Computed values

Task: estimate the DFT-r2SCAN result for Ba₃BiSbSr (space group Pmmm, no. 47) (2/2 superlattice) (remark: doubtful: it includes the strain energy of another functional's geometry).
Answer: E_f -1.01 eV/atom

Task: estimate the DFT (LDA) result for ordered Hf₀.₅Zr₀.₅H₂ (space group R3̄m, no. 166) (remark: doubtful: it includes the strain energy of another functional's geometry).
Answer: E_f -0.80 eV/atom

Q: What does MACE-MPA-0+D3(BJ) (machine-learned potential) give for BaBrCuO₂Sr (space group R3̄m, no. 166) (2/2 superlattice)?
A: The E_f is -2.22 eV/atom.

Task: estimate the DFT-PBE result for GeSi₇Ta₂W₂ (space group Imm2, no. 44) (1/1 superlattice) (remark: doubtful: it includes the strain energy of another functional's geometry).
Answer: E_f -0.32 eV/atom

Task: estimate the PET-OMAD-S (machine-learned potential) result for ordered Sc₀.₅In₀.₅N (space group P3m1, no. 156) (3/3 superlattice).
Answer: E_f -0.91 eV/atom

Q: What does DFT-r2SCAN give for Na₂SiO₃ (sodium metasilicate) (space group Cmc2₁, no. 36) (remark: doubtful: it includes the strain energy of another functional's geometry)?
A: The E_f is -2.59 eV/atom.
In the lab, it shows a formation enthalpy of -1554.9 kJ/mol (298 K).

Task: estimate the LAK result for S₂SeSn₂Te (space group Pm, no. 6) (remark: doubtful: it includes the strain energy of another functional's geometry).
Answer: E_f -0.26 eV/atom

Q: What does DFT-PBEsol give for AgAl₂Cu₃Ni₂ (space group Pmm2, no. 25)?
A: The E_f is -0.21 eV/atom.

Task: estimate the SevenNet-0 (machine-learned potential) result for AlGaN₄Sc₂ (space group P4/mmm, no. 123) (2/2 superlattice).
Answer: E_f -1.24 eV/atom

Task: estimate the WC result for tetragonal As₂BaNi₂ (remark: doubtful: it includes the strain energy of another functional's geometry).
Answer: E_f -0.66 eV/atom

Q: What does DFT-PBE give for BaHf₂O₆Sr (space group Fm3̄m, no. 225)?
A: The E_f is -3.39 eV/atom.

Q: What does revPBE+D3(BJ) give for AsGa₃Sb₂ (space group P3m1, no. 156) (remark: doubtful: it includes the strain energy of another functional's geometry)?
A: The E_f is -0.11 eV/atom.

Q: What does DFT-PBEsol give for Al₂AsBi (space group P4̄m2, no. 115)?
A: The E_f is -0.11 eV/atom.

Q: What does DFT (LDA) give for Pt₄S₃Se₄Te (space group P3m1, no. 156)?
A: The E_f is -0.02 eV/atom.

Q: What does DFT-PBEsol give for C₂SnTa (space group P3m1, no. 156) (4/4 superlattice)?
A: The E_f is 0.42 eV/atom.

Task: estimate the DFT-r2SCAN result for CN₂NbTaTi (space group Pm, no. 6) (1/1 superlattice).
Answer: E_f -1.05 eV/atom

Task: estimate the MACE-MPA-0 (machine-learned potential) result for Au₂CuIn (space group Pmmm, no. 47).
Answer: E_f -0.08 eV/atom

Q: What does DFT (LDA) give for Al₂GaGeNi₄ (space group P4/mmm, no. 123) (2/2 superlattice) (remark: doubtful: it includes the strain energy of another functional's geometry)?
A: The E_f is -0.48 eV/atom.

Task: estimate the DFT (LDA) result for a sheet of MoTe2.
Answer: E_f -0.19 eV/atom

Task: estimate the DFT-PBEsol result for AlInN₃Sc (space group Cm, no. 8) (remark: doubtful: it includes the strain energy of another functional's geometry).
Answer: E_f -1.08 eV/atom

Task: estimate the MACE-MPA-0 (machine-learned potential) result for CTiW (space group P3m1, no. 156).
Answer: E_f -0.49 eV/atom

Q: What does DFT-PBE give for CdHgSSe (space group P222₁, no. 17) (1/1 superlattice)?
A: The E_f is -0.39 eV/atom.

Task: estimate the MACE-MPA-0+D3(BJ) (machine-learned potential) result for an atomically thin sheet of BiSbSeTe₂.
Answer: E_f -0.16 eV/atom

Task: estimate the DFT-r2SCAN result for ordered SnS₀.₅Te₀.₅ (space group Pm, no. 6) (remark: doubtful: it includes the strain energy of another functional's geometry).
Answer: E_f -0.32 eV/atom